DFT results

According to PBEsol, HgCd4SSe4 (space group Imm2) has a compression modulus of 54 GPa. At the LDA level, As1 Ga3 N3 Sb1 (space group P3m1, #156) shows a lowest zone-centre optic mode frequency (negative when imaginary) of 43.58 cm^-1. According to PET-OMAD-S (machine-learned potential), Ga2 S4 Sb1 (space group I4/m, #87) (remark: without LO-TO splitting) has an ω_max(Γ) of 386 cm^-1. At the MACE-MPA-0 (machine-learned potential) level, MnCo4 (space group I4/m) shows an average volume per atom of 11 Å^3/atom. At the r2SCAN level, L12 Pt3Ti shows a ΔH_f of -0.9 eV atom⁻¹. At the HSE06 level, As2 In5 N2 Sb1 (space group R3m, #160) shows a theoretical VBM–CBM gap of 0.0 eV. According to r2SCAN, Cl6 Ge1 K2 (space group I4/m, #87) has a ΔH_f of -1.6 eV atom⁻¹. According to GAM, Al5 N2 P3 (space group R3m, #160) has a harmonic average of the effective mass of holes over crystal directions of 0.447 m0.